Simulation summary

GeMg2N4Si [Pc, No. 7], S replacing N (site 4 of 4), on 1 of 16 sublattice sites | r²SCAN | lattice constant a: 5.200 Å | lattice constant b: 6.594 Å | lattice constant c: 5.436 Å | mean distance from the doped site to its 4 nearest neighbours: 2.298 Å | change in volume per atom: 4.574 %
cadmium antimonide [Pbca, No. 61], (0 0 1) slab, t_film = 8.7 Å | MACE-MPA-0 (machine-learned potential) | surface energy: 0.3 J/m²